Calculated properties

According to r²SCAN+rVV10 with HSE06 band edges, P_S in triclinic Ge₄S₃Se (P-1) (alloy with ordered site occupancy, 2i crystallographic site with 3 adjacent germanium atoms, 2.44 Å away on average) (remark: this method missed its lab check) has a highest stable charge state of 0.00 e and a lowest stable defect charge state of -1 e.
At the r²SCAN with HSE06 band edges level, Ba on Ga's site in GaAl3P4 (P-43m) (an ordered alloy) (remark: this method missed its lab check) shows a highest stable charge state of 1 e and a lowest stable defect charge state of -1 e.
At the r²SCAN with HSE06 band edges level, Se_O in orthorhombic O₃PbZr (4f site, 2 × Zr at mean 2.05 Å) (remark: a lower state may be missing; a further charge may be stable) shows a highest stable charge state of 6 e.
At the HSE06 level, Pb on Y's site in YAG (Y3Al5O12) (Ia-3d) (remark: this method missed its lab check) shows a highest stable charge state of 1 e and a lowest stable defect charge state of -1 e.
According to r²SCAN with HSE06 band edges, Mnᵢ in monoclinic Al₇BN₈ (Cm) (ordered alloy) (remark: a lower state may be missing; a further charge may be stable) has a highest stable charge state of 4 e and a lowest stable defect charge state of -1 e.
According to r²SCAN+rVV10 with HSE06 band edges, Pdᵢ in rhombohedral MoS₂ (remark: a lower state may be missing; a further charge may be stable; a charge may not be stable) has a highest stable charge state of 1 e and a lowest stable defect charge state of 0.00 e.
At the r²SCAN with HSE06 band edges level, Au on B's site in zinc-blende BP (F-43m) (remark: a charge may not be stable) shows a highest stable charge state of 2 e.
According to HSE06, Sr on Al's site in InAl3P4 (P-43m) (an ordered alloy) (remark: a charge may not be stable; not checked against measurements) has a highest stable charge state of 1 e.
According to r²SCAN+rVV10 with HSE06 band edges, Au on Al's site in AlSb (F-43m) has a highest stable charge state of 0.00 e and a lowest stable defect charge state of -2 e.
According to HSE06, Cd_Bi in tellurobismuthite (Bi₂Te₃) (remark: this method missed its lab check) has a highest stable charge state of 0.00 e and a lowest stable defect charge state of -1 e.
According to HSE06, Agᵢ in orthorhombic GeSe (remark: a lower state may be missing; this method missed its lab check) has a highest stable charge state of 1 e and a lowest stable defect charge state of -1 e.
According to r²SCAN+rVV10 with HSE06 band edges, Ta_Sb in orthorhombic S₃Sb₂ (Wyckoff position 4c, coordinated by 5 S at an average distance of 2.70 Å) (remark: a lower state may be missing; a further charge may be stable) has a highest stable charge state of 2 e.